* Hg3SiS2F6 [P-3m1, no. 164]: DFT-LDA (remark: doubtful: it includes the strain energy of another functional's geometry) formation energy -1.95 eV per atom
* Cu5Mn [Cmmm, no. 65]: DFT (PBEsol) formation energy 0.09 eV per atom
* AuIn3P2Te2 [P-4m2]: vdW-DF3-opt1 (remark: doubtful: it includes the strain energy of another functional's geometry) formation energy -0.14 eV per atom
* MgZnS2 [P3m1]: AM05 formation energy -1.02 eV per atom
* PdNi2Co3FeMn [C2/c, no. 15]: DFT (PBEsol) formation energy 0.04 eV per atom
* In3Cu2Co [P-3m1, no. 164]: HSE06 hybrid DFT (remark: doubtful: it includes the strain energy of another functional's geometry) formation energy 0.17 eV per atom
* C4H10Br2CuN10 [P-1, no. 2]: BEEF-vdW (remark: doubtful: it includes the strain energy of another functional's geometry) formation energy 0.00 eV per atom
* MoBa3O6 [C2/m, no. 12]: r2SCAN meta-GGA formation energy -2.84 eV per atom
* ZnLi2SiTe4 [I-42m]: PET-OMat-S (machine-learned potential) formation energy -0.52 eV per atom
* SnWS4 [Pmmn, no. 59]: r2SCAN meta-GGA (remark: doubtful: it includes the strain energy of another functional's geometry) formation energy -0.35 eV per atom
* In4SnC2Se [P-6m2]: DFT (PBEsol) formation energy 0.54 eV per atom
* Pt4V3 [I4/mmm, no. 139]: DFT (PBEsol) formation energy -0.41 eV per atom